Simulation summary

| compound | symmetry | method | calculated band gap [eV] |
|---|---|---|---|
| Pa₂LiRb₃Te₆ | C2/m | HSE06 | 2.47 |